r2SCAN + T-matrix and Boltzmann transport run on 4H-SiC, Na-on-C substitution (Na_C), 4H, h-site C, charge +2, 1 unpaired electron, Na relaxed away from the site like an interstitial beside a vacancy, without free-carrier scattering, averaged over crystal directions (remark: this method missed its lab check on dopants that give free carriers; the defect's scattering is probably a little low; leaves out scattering by the defect's spin or reorientation; may not be converged in the phonon mesh) finished: lattice thermal conductivity at 300 K for a defect concentration of 1 × 10¹⁷ cm⁻³ = 426 W/(m K), 300 K lattice thermal conductivity at a defect density of 1E18 cm-3 = 405 W/(m K), phonon contribution to the thermal conductivity at 300 K with 1 × 10¹⁹ defects per cm³ = 313 W/(m K), lattice thermal conductivity κL (300 K, 1e20 defects/cm³) = 146 W/(m K)
PBEsol (partly with r2SCAN force constants) + T-matrix and Boltzmann transport run on ZnInGaO4 (R3m), Ir on Zn's site, ordered model, charge +3, no free-carrier scattering, 1e20 defects/cm³ (remark: the same calculation in r2SCAN missed its lab check on dopants that give free carriers; the defect's scattering is probably a little low; the real, disordered material conducts heat much less well) finished: κL (⊥ c, 300 K) = 16.7 W/(m K), lattice thermal conductivity along the c axis at 300 K = 12.8 W/(m K)